- Hg7ZnTe8 (Amm2), neutral Te vacancy (site 4 of 5), 32-atom cell: r²SCAN mean outward displacement of first-shell atoms from the defect site -0.439 Å, largest atomic shift in the host crystal 3.248 Å
- cubic Au<sub>7</sub>Ca (Fm-3m), neutral Ca antisite on the Au site (next to 12 Au), 32-atom cell: r²SCAN mean outward displacement of first-shell atoms from the defect site 0.038 Å, largest atomic shift in the host crystal 0.038 Å
- orthorhombic MoTa<sub>2</sub>ZrS<sub>8</sub> (Pmm2), neutral S vacancy (next to 1 Ta and 2 Zr), 24-atom cell: r2SCAN+rVV10 mean outward displacement of first-shell atoms from the defect site 0.196 Å, largest atomic shift in the host crystal 0.429 Å
- monoclinic Ga<sub>6</sub>Cu<sub>6</sub>Zr (C2/m), neutral Ga vacancy (site 2 of 3), 26-atom cell: r²SCAN mean outward displacement of first-shell atoms from the defect site -0.040 Å, largest atomic shift in the host crystal 0.174 Å
- tetragonal CsBC<sub>4</sub>N<sub>4</sub> (I4<sub>1</sub>/a), neutral Cs vacancy, 40-atom cell: r²SCAN mean outward displacement of first-shell atoms from the defect site 0.173 Å, largest atomic shift in the host crystal 0.282 Å
- tetragonal GaCd<sub>2</sub>LiS<sub>4</sub> (I-42m), neutral Li vacancy, 32-atom cell: r²SCAN mean outward displacement of first-shell atoms from the defect site -0.019 Å, largest atomic shift in the host crystal 0.041 Å
- Li2HgHF6 (C2/m), neutral F vacancy (next to 1 Hg and 2 Li), 30-atom cell: r²SCAN mean outward displacement of first-shell atoms from the defect site 0.183 Å, largest atomic shift in the host crystal 0.314 Å
- triclinic Al<sub>3</sub>Ga<sub>2</sub>Zn<sub>2</sub> (P-1), neutral Al vacancy (next to 6 Al, 2 Ga and 4 Zn), 28-atom cell: PBEsol mean outward displacement of first-shell atoms from the defect site -0.080 Å, largest atomic shift in the host crystal 0.207 Å
- tetragonal W<sub>5</sub>Ta<sub>2</sub>Ti (I4/mmm), neutral W vacancy (next to 8 W), 32-atom cell: r²SCAN mean outward displacement of first-shell atoms from the defect site -0.060 Å, largest atomic shift in the host crystal 0.060 Å
- MgRh2Ga4 (P42/mnm), neutral Mg-on-Rh antisite, 28-atom cell: r²SCAN mean outward displacement of first-shell atoms from the defect site 0.105 Å, largest atomic shift in the host crystal 0.344 Å
- trigonal NiZr<sub>3</sub>Hf<sub>3</sub>Sb<sub>2</sub> (P31m), neutral Ni antisite on the Hf site, 27-atom cell: r²SCAN (remark: doubtful: the result may have an error that comes from the set-up or the analysis) mean outward displacement of first-shell atoms from the defect site 0.053 Å
- hexagonal Sn<sub>3</sub>AgZr<sub>5</sub> (P6<sub>3</sub>/mcm), neutral Zr vacancy (14-fold site), 36-atom cell: r²SCAN mean outward displacement of first-shell atoms from the defect site -0.012 Å, largest atomic shift in the host crystal 0.093 Å
- Y4Cu2ZnGa (R-3m), neutral Y vacancy (next to 4 Cu, 3 Ga and 1 Zn), 32-atom cell: r²SCAN mean outward displacement of first-shell atoms from the defect site 0.119 Å, largest atomic shift in the host crystal 0.230 Å
- orthorhombic In<sub>7</sub>P<sub>3</sub>As<sub>4</sub> (Imm2), neutral P antisite on the As site (site 2 of 2), 28-atom cell: r²SCAN mean outward displacement of first-shell atoms from the defect site -0.060 Å, largest atomic shift in the host crystal 0.070 Å
- monoclinic Al<sub>8</sub>PAs<sub>3</sub>Sb<sub>4</sub> (Pm), neutral Sb vacancy (site 4 of 4), 32-atom cell: r²SCAN mean outward displacement of first-shell atoms from the defect site -0.235 Å, largest atomic shift in the host crystal 0.812 Å
- trigonal Cd<sub>4</sub>SSe<sub>3</sub> (P3m1), neutral S vacancy (site 1 of 2), 48-atom cell: HSE06 mean outward displacement of first-shell atoms from the defect site -0.302 Å, largest atomic shift in the host crystal 0.788 Å
- tetragonal SnCu<sub>8</sub> (I4/mmm), neutral Cu vacancy (next to 10 Cu and 2 Sn), 27-atom cell: r²SCAN mean outward displacement of first-shell atoms from the defect site -0.018 Å, largest atomic shift in the host crystal 0.153 Å
- rhombohedral Al<sub>8</sub>LaCa<sub>3</sub> (R3m), neutral Al vacancy (site 4 of 4), 48-atom cell: r²SCAN mean outward displacement of first-shell atoms from the defect site 0.042 Å, largest atomic shift in the host crystal 0.072 Å
- LaAuOS (Cmme), neutral La vacancy, 32-atom cell: r²SCAN mean outward displacement of first-shell atoms from the defect site 0.267 Å, largest atomic shift in the host crystal 0.267 Å
- monoclinic ZnCd<sub>5</sub>Se<sub>4</sub>Te<sub>2</sub> (Cm), neutral Cd vacancy (site 5 of 5), 36-atom cell: r²SCAN mean outward displacement of first-shell atoms from the defect site -0.175 Å, largest atomic shift in the host crystal 0.245 Å
- CoGeTe (Pbca), neutral Ge vacancy, 24-atom cell: r²SCAN mean outward displacement of first-shell atoms from the defect site 0.056 Å, largest atomic shift in the host crystal 0.234 Å
- trigonal CoTi<sub>3</sub>Zr<sub>3</sub>Se<sub>2</sub> (P31m), neutral Se vacancy, 27-atom cell: r²SCAN mean outward displacement of first-shell atoms from the defect site -0.009 Å, largest atomic shift in the host crystal 0.099 Å
- TaW3Se8 (Imm2), neutral W-on-Se antisite (site 1 of 4), 24-atom cell: r2SCAN+D3(BJ) mean outward displacement of first-shell atoms from the defect site -0.058 Å, largest atomic shift in the host crystal 0.076 Å
- triclinic WTa<sub>3</sub>S<sub>6</sub>Te<sub>2</sub> (P1), neutral S vacancy (site 5 of 6), 24-atom cell: rVV10 mean outward displacement of first-shell atoms from the defect site 0.088 Å, largest atomic shift in the host crystal 0.329 Å
- orthorhombic AlGa<sub>2</sub>In<sub>3</sub>As<sub>6</sub> (Pmm2), neutral Al antisite on the Ga site, 24-atom cell: r²SCAN mean outward displacement of first-shell atoms from the defect site -0.004 Å, largest atomic shift in the host crystal 0.006 Å
- SnSi5CGe5 (Pmm2), neutral Si vacancy (site 2 of 5), 48-atom cell: r²SCAN mean outward displacement of first-shell atoms from the defect site -0.230 Å, largest atomic shift in the host crystal 0.381 Å
- orthorhombic AgAu<sub>5</sub> (Amm2), neutral Ag vacancy, 36-atom cell: r²SCAN mean outward displacement of first-shell atoms from the defect site -0.043 Å, largest atomic shift in the host crystal 0.054 Å
- tetragonal Ba<sub>4</sub>SbSe<sub>2</sub>Br (I4/mmm), neutral Br vacancy, 32-atom cell: PBEsol mean outward displacement of first-shell atoms from the defect site -0.020 Å, largest atomic shift in the host crystal 0.031 Å
- NbFe2In (Fm-3m), neutral In-on-Fe antisite, 32-atom cell: PBEsol (remark: doubtful) mean outward displacement of first-shell atoms from the defect site 0.108 Å, largest atomic shift in the host crystal 0.124 Å
- monoclinic FeRuP<sub>4</sub> (P2/m), neutral Ru antisite on the Fe site, 24-atom cell: r²SCAN mean outward displacement of first-shell atoms from the defect site 0.066 Å, largest atomic shift in the host crystal 0.071 Å
- Mg2CdZn3S6 (Cm), neutral S vacancy (next to 3 Mg and 1 Zn), 48-atom cell: r²SCAN mean outward displacement of first-shell atoms from the defect site -0.267 Å, largest atomic shift in the host crystal 0.522 Å
- orthorhombic MnTiO<sub>4</sub> (Cccm), neutral Ti antisite on the Mn site, 36-atom cell: r²SCAN mean outward displacement of first-shell atoms from the defect site 0.053 Å, largest atomic shift in the host crystal 0.166 Å